Compound  Symmetry  Case  Method  Remark  Result
ZrSnSe4  Imm2  -  DFT (LDA)  -  density of states within about 0.2 eV of the Fermi level 0.337 states/eV per atom
Ni2AuGa  -  thin (100)-oriented layer, slab thickness of about 9 Å, indexed in the ordered cell, Ni atoms nearest the surface replaced with Co  hybrid DFT (HSE06)  -  density of states within about 0.2 eV of the Fermi level 0.286 states/eV per atom; spin polarisation near the Fermi level -4.38 %; largest spin moment on one atom 2.194 μB
AuNiBi2(10-10) slab  P-3m1  d_slab = 7.5 Å  vdW-DF3-opt1  -  density of states within about 0.2 eV of the Fermi level 0.616 states/eV per atom
Ca3LaGe2(110) slab  Pmc2_1  d_slab = 8.5 Å  r²SCAN+D3(BJ)-ATM  -  density of states within about 0.2 eV of the Fermi level 0.406 states/eV per atom
MgGdAg  P-62m  -  DFT-PBEsol  not the ground state  density of states within about 0.2 eV of the Fermi level 1.138 states/eV per atom; spin polarisation near the Fermi level -13.58 %; largest spin moment on one atom 7.080 μB
ZrTiPd(001) slab  P4/nmm  d_slab = 10.5 Å  r²SCAN+rVV10  -  density of states within about 0.2 eV of the Fermi level 1.836 states/eV per atom
TaPd3(10-11) slab  P6_3/mmc  d_slab = 13.2 Å  DFT-PBEsol  -  density of states within about 0.2 eV of the Fermi level 0.492 states/eV per atom
Sc2CuSe  Cmcm  (110) surface, 10.8 Å film  DFT-PBEsol  -  density of states within about 0.2 eV of the Fermi level 0.838 states/eV per atom